Calculated properties

[r²SCAN+rVV10 shifted to the HSE06 gap] orthorhombic CdSrBaSb2 (space group Cmc21): refractive index at long wavelengths = 3.19, electronic permittivity = 10.2, refractive index at 589 nm = 4.16, birefringence at long wavelengths = 0.128, birefringence at 589 nm = 0.755, onset of direct absorption at 1 per μm = 1.18 eV
[r²SCAN+rVV10] orthorhombic Bi2CaS4 (space group Cmcm): electron density of states mass = 0.37 m_e, effective density of conduction states at 300 K = 5.7e+18 per cm³, distance to the next conduction band = 0.05 eV, hole mass = 0.67 m_e, hole density of states mass = 1.6 m_e, effective density of valence states at 300 K = 5e+19 per cm³
[r²SCAN+U] monoclinic Fe2Rb7O8 (space group P21/c): electron density of states mass = 6.2 m_e, effective density of conduction states at 300 K = 3.8e+20 per cm³, distance to the next conduction band of its spin = 0.00 eV, distance to the conduction bottom of the other spin = 1.42 eV, hole mass = 21 m_e, hole density of states mass = 8.7 m_e
[DFT (r2SCAN)] trigonal PdLiRbCl6 (space group P312): r2SCAN gap without the coupling = 1.81 eV
[r²SCAN+rVV10] CsEr5S8 (space group C2/m): mean electron effective mass = 0.60 m_e
[DFT (r2SCAN)] orthorhombic BaGeSi (space group Pmmm): mean Bader basin volume (Ba) = 28.6 Å³, mean Bader basin volume (Ge) = 31.2 Å³, mean Bader basin volume (Si) = 24.6 Å³
[DFT (r2SCAN)] orthorhombic BaSbO2F (space group Cmcm): density = 5.52 g/cm³
[r²SCAN with spin–orbit coupling] CdH3SI3 (space group Pm): valence spin splitting = 0.00 meV, conduction spin splitting = 10 meV, conduction spin splitting coefficient α = 0.37 eV Å
[r²SCAN+rVV10] Rb4AsCl (space group I41/amd): electrons per atom (filled shells, Cl 3p) = 5.8, band centre from the valence band top (filled shells, Cl 3p) = -4.99 eV
[DFT (r2SCAN)] trigonal TiLiKF6 (space group P312): electrons per atom (filled shells, K 3p) = 6.0, band centre from the valence band top (filled shells, K 3p) = -8.47 eV, electrons per atom (filled shells, Ti 3d) = 1.7, band centre from the valence band top (filled shells, Ti 3d) = -2.35 eV, electrons per atom (filled shells, F 2p) = 5.6, band centre from the valence band top (filled shells, F 2p) = -1.12 eV
[DFT (r2SCAN)] TiW (space group Cmmm): states at Fermi level with spin-orbit coupling = 1.15 per eV per atom, cohesive energy with spin-orbit coupling = 6.09 eV/atom
[DFT (r2SCAN)] ScRhPdGa (space group I-4m2): nearest neighbours (Rh–Ga) = 2.73 Å, nearest neighbours (Sc–Pd) = 2.73 Å, nearest neighbours (Sc–Rh) = 2.73 Å